* Cu migration along the Σ5 (310)[001] symmetric tilt grain boundary in fcc Au: RPBE (remark: the same calculation in r2SCAN missed its lab check) E_seg relative to the most stable bulk Au site (negative = bound) -0.18 eV
* TMA on Si(111) whose top Si atoms each carry one Cl, 0.87 intact molecules per nm²: rev-vdW-DF2//r2SCAN+rVV10 (remark: not checked against measurements; at best metastable, as a reacted form is lower in r2SCAN+rVV10) binding energy relative to ½ Al2Me6(g) (negative = more stable than the free dimer) 0.10 eV
* amorphous HfO₂ with 6.7×10¹⁴ OH/cm², (cyclopentadienyl)tris(dimethylamido)hafnium adsorbed on a full inhibitor layer of pyrrole (bound by pyrrole + OH* → C4H4N* + H2O; 3.3 per nm²), less one molecule per cell,, 1.19 nm² periodic slab, gas held at 10 Pa: transition-state theory on optB88-vdW//r2SCAN+rVV10 (remark: not checked against measurements; one patch of a glass that a learned potential made; with estimated vibrations) log10 of the equilibrium fractional coverage of the molecular (non-dissociated) precursor state at 250 °C, ignoring its reactions -0.4
* bare Co(0001), ordered monolayer of the thiol C4H10S (R-SH → RS* + ½ H2, R = butyl), 3.81 molecules per nm², 1 per cell: optB88-vdW on rev-vdW-DF2 geometries (remark: this kind of calculation missed its lab check; such changes were mostly too negative; noisy by about 0.05 eV) ΔΦ -1.84 eV
* Σ3 (112)[1-10] symmetric tilt grain boundary in rock-salt HfN: LAK + Landauer transport (remark: the same calculation in r2SCAN missed its lab check on pure metals' clean boundaries) resistance-area product 2.21 fΩ m², ⟨R⟩, average electron reflection probability 71.7 %, Landauer conductance per unit cross-sectional area 0.3250 ×10¹⁵ S/m²
* an extra Al atom in amorphous AlN, charge +3, Fermi level at mid-gap, mean over cells' lowest sites: PBEsol on r2SCAN geometries (remark: not checked against measurements; a learned potential made the glass) heat of solution relative to bulk Al -0.20 eV, dissolution energy with respect to a free Al atom -4.01 eV
* gas-phase reaction IrCp(CO)(py) → IrCp(CO) + pyridine, py: pyridine: a collision-limit estimate on CCSD(T)//PBE0-D3(BJ) (remark: not checked against measurements; a ground state's spin is unsure) log10 of the upper-bound first-order rate constant (s⁻¹) in the high-pressure limit at 200 °C -1.1, log10 of the upper-bound first-order rate constant (s⁻¹) in the high-pressure limit at 300 °C 2.5, log10 of the upper-bound first-order rate constant (s⁻¹) in the high-pressure limit at 400 °C 5.0
* InGaZnO₄ (amorphous, quench rate = 270 K/ps), Ga atom (bonded to 4 O; 2.36 Å from the defect) at an O vacancy holding two H (charge +2; as one H on metal and a hydroxyl; the missing O was bonded to 1 In, 1 Ga and 2 Zn; nearest metals Ga at 1.8 Å, In at 2.1 Å, Zn at 2.4 Å, Zn at 2.5 Å and In at 3.5 Å): HSE06 on r2SCAN geometries (remark: such values missed their lab check; a learned potential made the glass; the sign means little, as η is near 1) C_Q(⁷¹Ga) -12.2 MHz
* a-InGaZnO (In:Ga:Zn = 2:1:3), O atom (bonded to 2 In and 2 Zn; 2.63 Å from the defect) at interstitial H (charge -1; as H on metal; nearest metals In at 1.8 Å, In at 2.5 Å, In at 2.9 Å, In at 3.2 Å and Zn at 3.3 Å): LAK on r2SCAN geometries (remark: such values missed their lab check; a learned potential made the glass; usually not the lowest form at this charge; the sign means little, as η is near 1) ¹⁷O quadrupole coupling C_Q (eQV_zz/h) 2.21 MHz
* a free-standing (011) film of 8 cation layers cut from non-polar orthorhombic (Pbcn) ZrO2, indexed on a 5.0 × 5.6 × 5.2 Å cell, with 2 H2O taken up on each face per 38 Å² cell: r2SCAN+rVV10 (remark: this method missed its lab check; the Pbcn crystal isn't quite a minimum; it may have no barrier to the lower form; only metastable) surface energy (mean of both faces, relative to the crystal and free H2O at 0 K) 0.4 J m-2
* atomic Cl adsorbed on Mo/Si-terminated tetragonal MoSi2(110): rev-vdW-DF2 (remark: this method missed its lab check on binding energies) adsorption Gibbs free energy ΔG_ads(T, p) at T = 200 °C and p = 10 Pa, harmonic approximation -2.76 eV, adsorption Gibbs free energy ΔG_ads(T, p) at T = 300 °C and p = 10 Pa, harmonic approximation -2.56 eV, adsorption Gibbs free energy ΔG_ads(T, p) at T = 400 °C and p = 10 Pa, harmonic approximation -2.36 eV
* gas-phase dissociative electron attachment e⁻ + SiMe3(nPr) → SiMe2(nPr)⁻ + CH3: PBE0-D3(BJ)//ωB97X-D3(BJ) (remark: not checked against measurements) 0 K thermochemical limit for the reaction 3.00 eV
* a free-standing (11-20) film of 10 cation layers cut from wurtzite (P63mc) AlN, with 1 HCl taken up on each face per 27 Å² cell: PBEsol on r2SCAN+rVV10 geometries (remark: not checked against measurements; sensitive to the arrangement of H) magnitude of the vacuum-level step across the film 0.00 eV
* EtOH adsorbed on bare GaN(10-10), 1.01 intact molecules per nm²: rev-vdW-DF2//r2SCAN+rVV10 (remark: not checked against measurements; at best metastable, as a reacted form is lower in r2SCAN+rVV10) Ead (negative values indicate attraction to the surface) -1.58 eV
* β-Si3N4(0001) with 6.0 NH2 and 6.0 NH per nm², Cl atom (in Cl2H2NZr; bonded to Zr; accepting an H bond from N; Cl-Zr 2.52 Å) of the adsorbed product of the step N-ZrCl3* + NH3 → N-ZrCl2(NH2)* + HCl (earlier: ZrCl4 binds at N-H and loses Cl as HCl), coverage 0.67 per nm²: HSE06 ΔSCF on r2SCAN+rVV10 geometries (remark: its lab check passed, but had no case like this; the product may have lower forms) chlorine 2p3/2 ionisation energy referred to the adsorbate-free surface's vacuum level after calibration against a single measured line 201.89 eV
* step in which adsorbed N(CH₃)₃ and adsorbed O react to give adsorbed CH₃N(CH₂)CH₃ and adsorbed OH on W(110): harmonic transition-state theory on RPBE//rev-vdW-DF2 log10 k_fwd (s⁻¹ per site, unit coverages) at 200 °C -3.0, log10 k_fwd (s⁻¹ per site, unit coverages) at 300 °C -0.3, log10 k_fwd (s⁻¹ per site, unit coverages) at 400 °C 1.6, base-10 logarithm of the per-site reverse rate constant in s⁻¹ at 300 °C and unit coverages 5.1